DFT results

| formula | space group | system | theory | result |
|---|---|---|---|---|
| cubic La3AlO | Pm-3m | neutral H in an interstitial position (H_i), 40-atom simulation cell | DFT (PBEsol) | density of states within about 0.4 eV of the Fermi energy 0.682 states/eV per atom |
| tetragonal Mn2FePt3Ni6 | P4/mmm | - | r2SCAN meta-GGA | density of states within about 0.4 eV of the Fermi energy 0.538 states/eV per atom; spin polarization near the Fermi level -35.19 %; maximum local spin moment 3.732 μ_B |
| cubic PtAg7 | Fm-3m | neutral N in an interstitial position (N_i), 32-atom simulation cell | HSE12s | density of states within about 0.4 eV of the Fermi energy 0.228 states/eV per atom |
| cubic TaZn7 | Fm-3m | neutral antisite Ta on the Zn sublattice (Ta_Zn) (next to 12 Zn), 32-atom simulation cell | HSE03 | density of states within about 0.4 eV of the Fermi energy 0.232 states/eV per atom |
| monoclinic NbW2MoSe8 | Cm | neutral W vacancy (V_W) (site 1 of 2), 24-atom simulation cell | GFN1-xTB (tight binding) | density of states within about 0.4 eV of the Fermi energy 0.359 states/eV per atom |
| orthorhombic Nb2WSi6 | C222 | - | DFT (PBEsol) | density of states within about 0.4 eV of the Fermi energy 0.312 states/eV per atom; arithmetic mean of the Voigt and Reuss shear moduli 155.8 GPa; E_Hill 371.7 GPa; νH 0.193 |
| trigonal Sr3TiAl2O9 | P-3m1 | Sn incorporated on the Al sublattice (Sn_Al), on 1 of 6 sublattice sites | SG4 | density of states within about 0.4 eV of the Fermi energy 0.505 states/eV per atom |
| triclinic SnGe4Si | P1 | In incorporated on the Sn sublattice (In_Sn) (next to 2 Ge and 2 Si), on 1 of 4 sublattice sites | DFT-LDA | density of states within about 0.4 eV of the Fermi energy 0.160 states/eV per atom |
| MnFeGe | Pnma | - | DFT-LDA | density of states within about 0.4 eV of the Fermi energy 0.540 states/eV per atom; spin polarization near the Fermi level -50.64 %; maximum local spin moment 3.132 μ_B |
| tetragonal Sc2Cu4Ga3Al | P-4m2 | Zn incorporated on the Cu sublattice (Zn_Cu) (site 1 of 3), on 1 of 16 sublattice sites | DFT (PBEsol) | density of states within about 0.4 eV of the Fermi energy 0.510 states/eV per atom |
| trigonal Ti3TaGa2N2 | P3m1 | Fe incorporated on the Ga sublattice (Fe_Ga) (next to 6 Ga and 6 Ti), on 1 of 8 sublattice sites | HSE03 | density of states within about 0.4 eV of the Fermi energy 0.350 states/eV per atom; spin polarization near the Fermi level 4.46 %; net μ_spin per cell 1.887 μ_B; maximum local spin moment 3.258 μ_B |
| cubic MoAl12 | Im-3 | Ni incorporated on the Al sublattice (Ni_Al), doped with 4.17% nickel | HSE06 hybrid DFT | density of states within about 0.4 eV of the Fermi energy 0.379 states/eV per atom |